compound; symmetry; method; mixing energy relative to GaAlAs2 and GaAlP2 in the Cm structure [meV per atom]
GaAlAsP; Cm; r2SCAN+D3(BJ); 1.966